Compound; System; Theory; Remark; Result
amorphous gallium zinc oxide with an atomic Ga:Zn ratio of 1:5; Zn atom (bonded to 4 O at 1.93 to 2.12 Å) (the lower in coupling of 2 such), defect-free, quenched sample 5; r2SCAN with semicore states; "such values missed their lab check; a learned potential made the glass"; electric quadrupole interaction constant C_Q(⁶⁷Zn) -22.0 MHz
amorphous indium zinc oxide with an atomic In:Zn ratio of 1:2; "Zn atom (bonded to 4 O; 3.68 Å from the defect) at an O vacancy (charge 0; the missing O was bonded to 1 In and 3 Zn; nearest metals Zn at 1.5 Å, Zn at 1.7 Å, Zn at 1.8 Å, In at 2.8 Å and In at 2.9 Å)"; LAK on r2SCAN geometries; "such values missed their lab check; a learned potential made the glass"; electric quadrupole interaction constant C_Q(⁶⁷Zn) 14.9 MHz
amorphous indium zinc oxide with an atomic In:Zn ratio of 1:5; "Zn atom (bonded to 4 O; 3.56 Å from the defect) at interstitial H (charge -1; as a hydroxyl; nearest metals Zn at 2.4 Å, Zn at 2.4 Å, Zn at 2.6 Å, Zn at 2.8 Å and In at 2.9 Å)"; LAK on r2SCAN geometries; "such values missed their lab check; a learned potential made the glass; it may ionize in a larger cell; metals trap two of the electrons, and in HSE06 such forms are almost never as stable as charge +1"; electric quadrupole interaction constant C_Q(⁶⁷Zn) 19.4 MHz
amorphous indium zinc oxide with an atomic In:Zn ratio of 1:1; "Zn atom (bonded to 4 O; 2.86 Å from the defect) at interstitial H (charge +1; as a hydroxyl; nearest metals Zn at 2.5 Å, Zn at 2.5 Å, In at 2.6 Å, Zn at 2.9 Å and Zn at 2.9 Å)"; LAK on r2SCAN geometries; "such values missed their lab check; a learned potential made the glass"; electric quadrupole interaction constant C_Q(⁶⁷Zn) 27.3 MHz
amorphous oxide with a metal composition of In:Ga:Zn = 1:4:1; "Zn atom (bonded to 5 O; to 4 O without the defect; 2.57 Å from the defect) at an O vacancy holding one H (charge -1; as H on metal; the missing O was bonded to 2 Ga; nearest metals Ga at 1.9 Å, Ga at 2.3 Å, Zn at 2.6 Å, Ga at 2.9 Å and Zn at 3.0 Å)"; r2SCAN meta-GGA; "such values missed their lab check; a learned potential made the glass; metals trap two of the electrons, and in HSE06 such forms are almost never as stable as charge +1"; "electric quadrupole interaction constant C_Q(⁶⁷Zn) 23.6 MHz; quadrupolar asymmetry parameter ηQ 0.49"
amorphous gallium zinc oxide with an atomic Ga:Zn ratio of 5:1; Zn atom (bonded to 4 O at 1.92 to 2.06 Å), defect-free, quenched sample 3; LAK on r2SCAN geometries; "such values missed their lab check; a learned potential made the glass"; electric quadrupole interaction constant C_Q(⁶⁷Zn) -13.2 MHz
amorphous In-Ga-Zn oxide (In:Ga:Zn = 2:1:2); "Zn atom (bonded to 4 O; 3.87 Å from the defect) at interstitial H (charge -1; as H on metal; nearest metals In at 1.8 Å, In at 2.0 Å, Zn at 2.4 Å, Zn at 2.7 Å and In at 3.2 Å)"; LAK on r2SCAN geometries; "such values missed their lab check; a learned potential made the glass; usually not the lowest form at this charge"; electric quadrupole interaction constant C_Q(⁶⁷Zn) -21.2 MHz
amorphous In-Zn oxide (In:Zn = 5:1); "Zn atom (bonded to 5 O; 2.46 Å from the defect) at an O vacancy holding two H (charge +2; as one H on metal and a hydroxyl; the missing O was bonded to 2 In and 1 Zn; nearest metals Zn at 1.8 Å, In at 2.2 Å, In at 2.5 Å, In at 3.4 Å and In at 3.4 Å)"; LAK on r2SCAN geometries; "such values missed their lab check; a learned potential made the glass"; electric quadrupole interaction constant C_Q(⁶⁷Zn) -35.7 MHz
amorphous indium zinc oxide with an atomic In:Zn ratio of 1:3; Zn atom (bonded to 4 O at 1.92 to 2.01 Å), defect-free, quenched sample 7; r2SCAN with semicore states; "such values missed their lab check; a learned potential made the glass"; electric quadrupole interaction constant C_Q(⁶⁷Zn) 14.8 MHz
amorphous gallium zinc oxide with an atomic Ga:Zn ratio of 1:2; Zn atom (bonded to 5 O at 1.95 to 2.32 Å), defect-free, quenched sample 6; LAK on r2SCAN geometries; "such values missed their lab check; a learned potential made the glass"; electric quadrupole interaction constant C_Q(⁶⁷Zn) -22.9 MHz
amorphous oxide with a metal composition of In:Ga:Zn = 1:2:1; "Zn atom (bonded to 3 O and 1 H; to 4 O without the defect; 1.96 Å from the defect) at an O vacancy holding one H (charge -1; as H on metal; the missing O was bonded to 1 In, 1 Ga and 1 Zn; nearest metals Ga at 1.8 Å, Zn at 2.1 Å, In at 2.6 Å, Zn at 3.0 Å and Ga at 3.2 Å)"; HSE06 on r2SCAN geometries; "such values missed their lab check; a learned potential made the glass; it may ionize in a larger cell; metals trap two of the electrons, and in HSE06 such forms are almost never as stable as charge +1"; electric quadrupole interaction constant C_Q(⁶⁷Zn) 33.8 MHz
amorphous gallium zinc oxide with an atomic Ga:Zn ratio of 1:1; Zn atom (bonded to 4 O at 1.89 to 2.00 Å), defect-free, quenched sample 8; LAK on r2SCAN geometries; "such values missed their lab check; a learned potential made the glass"; electric quadrupole interaction constant C_Q(⁶⁷Zn) -17.9 MHz
amorphous indium zinc oxide with an atomic In:Zn ratio of 2:1; "Zn atom (bonded to 5 O; 2.83 Å from the defect) at interstitial H (charge +1; as a hydroxyl; nearest metals Zn at 2.4 Å, In at 2.5 Å, In at 2.6 Å, In at 2.7 Å and Zn at 2.8 Å)"; LAK on r2SCAN geometries; "such values missed their lab check; a learned potential made the glass"; electric quadrupole interaction constant C_Q(⁶⁷Zn) -11.9 MHz
amorphous oxide with a metal composition of In:Ga:Zn = 4:1:1; "Zn atom (bonded to 4 O; 3.00 Å from the defect) at an O vacancy (charge +2; the missing O was bonded to 2 In and 1 Ga; nearest metals In at 2.3 Å, Ga at 2.6 Å, In at 2.8 Å, Zn at 3.0 Å and In at 3.8 Å)"; r2SCAN meta-GGA; "such values missed their lab check; a learned potential made the glass"; "electric quadrupole interaction constant C_Q(⁶⁷Zn) -27.2 MHz; quadrupolar asymmetry parameter ηQ 0.27"
amorphous oxide with a metal composition of In:Ga:Zn = 10:1:1; "Zn atom (bonded to 4 O; 1.94 Å from the defect) at an O vacancy (charge +2; the missing O was bonded to 2 In and 1 Zn; nearest metals Zn at 1.9 Å, In at 2.2 Å, In at 2.3 Å, In at 3.2 Å and In at 3.5 Å)"; LAK on r2SCAN geometries; "such values missed their lab check; a learned potential made the glass"; electric quadrupole interaction constant C_Q(⁶⁷Zn) -22.3 MHz
amorphous oxide with a metal composition of In:Ga:Zn = 5:1:3; "Zn atom (bonded to 4 O; 2.63 Å from the defect) at an O vacancy (charge +2; the missing O was bonded to 2 In and 2 Zn; nearest metals Zn at 2.4 Å, In at 2.6 Å, Zn at 2.6 Å, In at 2.7 Å and In at 3.3 Å)"; HSE06 on r2SCAN geometries; "such values missed their lab check; a learned potential made the glass; includes a lasting rearrangement of the glass"; electric quadrupole interaction constant C_Q(⁶⁷Zn) 26.1 MHz
a-InGaZnO4 at a low density of 5.53 g/cm³; "Zn atom (bonded to 4 O; 3.84 Å from the defect) at interstitial H (charge +1; as a hydroxyl; nearest metals Zn at 2.4 Å, Ga at 2.7 Å, Zn at 2.8 Å, Ga at 2.8 Å and Zn at 2.9 Å)"; HSE06 on r2SCAN geometries; "such values missed their lab check; a learned potential made the glass; the sign means little, as η is near 1"; electric quadrupole interaction constant C_Q(⁶⁷Zn) -37.2 MHz
amorphous oxide with a metal composition of In:Ga:Zn = 2:3:1; "Zn atom (bonded to 4 O; 3.97 Å from the defect) at an O vacancy holding one H (charge -1; as H on metal; the missing O was bonded to 1 In, 2 Ga and 1 Zn; nearest metals Zn at 1.6 Å, Ga at 2.0 Å, Ga at 2.1 Å, In at 2.5 Å and Ga at 2.9 Å)"; HSE06 on r2SCAN geometries; "such values missed their lab check; a learned potential made the glass; it may ionize in a larger cell; metals trap two of the electrons, and in HSE06 such forms are almost never as stable as charge +1"; electric quadrupole interaction constant C_Q(⁶⁷Zn) 26.0 MHz
amorphous oxide with a metal composition of In:Ga:Zn = 1:1:4; "Zn atom (bonded to 4 O; 3.91 Å from the defect) at an O vacancy with one H 2.9 Å away (charge -1; as H on metal; the missing O was bonded to 4 Zn; the metals nearest to the vacant site are Zn at 1.1 Å, Zn at 1.6 Å, Zn at 2.2 Å, Zn at 3.2 Å and Zn at 3.3 Å)"; HSE06 on r2SCAN geometries; "such values missed their lab check; a learned potential made the glass; metals trap two of the electrons, and in HSE06 such forms are almost never as stable as charge +1; includes a lasting rearrangement of the glass; the sign means little, as η is near 1"; electric quadrupole interaction constant C_Q(⁶⁷Zn) -30.9 MHz
amorphous oxide with a metal composition of In:Ga:Zn = 5:1:6; "Zn atom (neighbours O at 1.97, 1.97, 1.98 and 2.01 Å; nearest metal Zn at 2.84 Å; 2.41 Å from the defect) at interstitial H (charge +1; as a hydroxyl; nearest metals Zn at 2.4 Å, In at 2.5 Å, In at 2.6 Å, In at 2.7 Å and In at 3.0 Å)"; LAK on r2SCAN geometries; "such values missed their lab check; a learned potential made the glass; the structure isn't a minimum in HSE06"; "electric quadrupole interaction constant C_Q(⁶⁷Zn) 31.4 MHz; quadrupolar asymmetry parameter ηQ 0.22"
amorphous oxide with a metal composition of In:Ga:Zn = 1:1:2; Zn atom (bonded to 4 O at 1.94 to 2.03 Å), defect-free, quenched sample 7; LAK on r2SCAN geometries; "such values missed their lab check; a learned potential made the glass"; electric quadrupole interaction constant C_Q(⁶⁷Zn) 10.1 MHz
amorphous oxide with a metal composition of In:Ga:Zn = 3:2:1; "Zn atom (bonded to 4 O; 2.68 Å from the defect) at interstitial H (charge +1; as a hydroxyl; nearest metals Ga at 2.4 Å, Zn at 2.7 Å, In at 2.7 Å, Ga at 2.8 Å and In at 3.2 Å)"; LAK on r2SCAN geometries; "such values missed their lab check; a learned potential made the glass"; electric quadrupole interaction constant C_Q(⁶⁷Zn) 22.6 MHz
amorphous In-Ga-Zn oxide (In:Ga:Zn = 3:1:1); "Zn atom (bonded to 4 O; 3.98 Å from the defect) at an O vacancy holding one H (charge -1; as H on metal; the missing O was bonded to 2 In, 1 Ga and 1 Zn; nearest metals Zn at 2.0 Å, Ga at 2.1 Å, In at 2.3 Å, In at 2.5 Å and In at 3.2 Å)"; r2SCAN meta-GGA; "such values missed their lab check; a learned potential made the glass; it may ionize in a larger cell; metals trap two of the electrons, and in HSE06 such forms are almost never as stable as charge +1"; "electric quadrupole interaction constant C_Q(⁶⁷Zn) 8.2 MHz; quadrupolar asymmetry parameter ηQ 0.24"
amorphous In-Ga-Zn oxide (In:Ga:Zn = 1:3:6); "Zn atom (bonded to 4 O; 2.21 Å from the defect) at an O vacancy (charge +2; the missing O was bonded to 1 In, 1 Ga and 2 Zn; nearest metals Ga at 2.2 Å, Zn at 2.2 Å, Zn at 2.3 Å, In at 2.5 Å and Zn at 2.9 Å)"; LAK on r2SCAN geometries; "such values missed their lab check; a learned potential made the glass"; electric quadrupole interaction constant C_Q(⁶⁷Zn) 23.9 MHz